Simulation summary

1. (101) surface of α-cristobalite SiO2 with a single-silanol density of 4.9 nm⁻², surface O atom (bonded to H and Si, and to Hf of the adsorbate; level with the adsorbate-free surface's top heavy atom) beside the adsorbed product of the step Hf-O-H* + GaMe3 → Hf-O-GaMe2* + CH4 (earlier: HfCl4 binds at O-H and loses Cl as HCl, then H2O replaces the grafted group's Cl with OH, releasing HCl (three times)), adsorbate coverage of 0.61 per nm²: r2SCAN on r2SCAN+rVV10 geometries (remark: the product may have lower forms) Bader charge of O (ground state) -1.46 e, Bader charge of O (with the core hole, counting its charge) -0.90 e